compound	space group	system	measured	theory	calculated band gap E_g [eV]
tetragonal Ni2CuAl	#139	ε_biax = +1% in the (001) plane	-	DFT-HSE06	0.00
orthorhombic LaBiAl2O6	#44	-	-	AM05	3.45
monoclinic AgInSe2O8	#12	-	-	DFT-HSE06	3.07
In4NP3	R3m	-	-	DFT-HSE06	0.00
tetragonal Ta2W	#139	-	-	HSE12s	0.00
rhombohedral BaSrAsI	#160	ε_biax = +0.8% in the (11-20) plane	-	DD-RSH-CAM	2.55
Pb3ZnSe3Te	R3m	on the lattice of Pb3CdSe3Te	-	SCAN+rVV10	0.72
triclinic MnPtS4	#2	-	-	rVV10	0.00
MoAu3Zn2	P4/mmm	-	-	DFT-HSE06	0.00
triclinic I8BrCl3	#1	-	-	HSE06+D3(BJ)	2.37
cristobalite-type AlPO4	I-4	+2.25% uniaxial strain along [100], other dimensions held	unstrained AlPO4 (phase not stated): optical gap 8.1 eV	GLLB-SC	10.29
rhombohedral Cs3Au3P2	#166	+2.25% [11-20] uniaxial strain, lateral dimensions fixed	-	r2SCAN+D3(BJ)	1.35
tetragonal Cs5AuO2Se	#123	-	-	GW (G0W0 from HSE06)	2.41
In2S3	R-3c	+1% biaxial strain in the (10-10) plane, other dimensions held	unstrained In2S3 (I41/amd): band gap 2.1 eV	DD-r2SCANH	1.60
RhPtZnCd	Pmmm	-	-	DFT-r2SCAN	0.00
gamma-Ge3N4	#227	+2% [001] uniaxial strain	-	DFT-HSE06	3.32